{"compound": "RbBa2AgBr6", "space_group": "R3, no. 146", "method": "r2SCAN meta-GGA", "remark": "doubtful", "hole mass (harmonic mean over directions) [m_e]": 5.456}
{"compound": "L10 manganese aluminum", "system": "uniaxially strained by +1% along [100], zero transverse strain", "method": "r2SCAN meta-GGA", "net magnetic moment [μB/atom]": 1.4}
{"compound": "VSi5C6", "space_group": "P3m1, no. 156", "method": "PBEsol+SOC", "net magnetic moment [μB/atom]": 0.1}
{"compound": "ordered Mn2FeSi2.5Ge0.5", "space_group": "Imm2, no. 44", "method": "DFT (PBEsol)", "density of states within about 0.4 eV of the Fermi level [states/eV per atom]": 0.618, "spin polarisation near the Fermi level [%]": -4.63, "highest zone-centre vibration of the computed cell [cm⁻¹]": 459.4, "largest spin moment on one atom [μB]": 1.727, "energy of mixing from Mn2FeGe3 and Mn2FeSi3 in the Cmmm structure [meV/atom]": 12.29}
{"compound": "Ag6Zn", "space_group": "C2/m", "method": "HSE06 hybrid DFT", "formation energy [eV/atom]": 0.0}
{"compound": "LuSb2O4Cl", "space_group": "P4/mmm, no. 123", "system": "ε_biax = +0.8% in the (100) plane", "method": "DFT (PBEsol)", "lowest optical phonon at the zone centre (negative if imaginary) [cm⁻¹]": 70.29, "mean electronic relative permittivity": 6.221, "long-wavelength refractive index (mean over directions)": 2.494}
{"compound": "ordered Ga0.75Al0.25As0.5Sb0.5", "space_group": "R3m, no. 160", "system": "under uniaxial strain of -1% in the [1-100] direction", "method": "MACE-MPA-0 (machine-learned potential)", "energy relative to the unstrained cell [meV/atom]": 0.567, "uniaxial stress, positive in tension [GPa]": -0.677}
{"compound": "Ba2SiSe5", "space_group": "Cm, no. 8", "method": "HSE06 hybrid DFT", "volume [Å³/atom]": 31}
{"compound": "Pt2Ag5", "space_group": "C2/m", "method": "HSE06 hybrid DFT", "volume [Å³/atom]": 17}
{"compound": "Ti3Rh", "space_group": "Pm-3n, no. 223", "method": "LAK", "density of states within about 0.2 eV of the Fermi level [states/eV per atom]": 1.338}
{"compound": "B4N2PAs", "space_group": "R3m, no. 160", "system": "under uniaxial strain of -1% in the [0001] direction", "method": "HSE06 hybrid DFT", "theoretical smallest direct gap [eV]": 1.656, "energy relative to the unstrained cell [meV/atom]": 1.693, "uniaxial stress, positive in tension [GPa]": -5.997}
{"compound": "Zr2N2O", "space_group": "I4/mmm", "method": "v2-sregTM", "remark": "doubtful", "mean electron effective mass [m_e]": 0.36}
{"compound": "Ge3Si11", "space_group": "R3m", "system": "+1.6% uniaxial strain along [1-100]", "method": "DFT (PBEsol)", "volume [Å³/atom]": 21}
{"compound": "AlGa4P4Sb", "space_group": "R3m", "method": "PET-MAD-S 1.6 (machine-learned potential)", "elastic constant C44 [GPa]": 38.52, "Poisson's ratio (Hill average)": 0.252, "Vickers hardness (empirical estimate) [GPa]": 6.401, "longitudinal speed of sound in a polycrystal [km/s]": 5.522, "transverse speed of sound in a polycrystal [km/s]": 3.179, "elastic Debye temperature [K]": 376.1}
{"compound": "elemental sulfur", "space_group": "C222_1, no. 20", "system": "ε_biax = -0.75% in the (001) plane", "method": "HSE06+D3", "theoretical smallest direct gap [eV]": 2.937, "energy relative to the unstrained cell [meV/atom]": 0.215, "mean in-plane stress, positive in tension [GPa]": -0.098}
{"compound": "GdSnN", "space_group": "P4/nmm, no. 129", "method": "DFT (PBEsol)", "remark": "without LO-TO splitting", "highest zone-center phonon frequency [cm-1]": 526}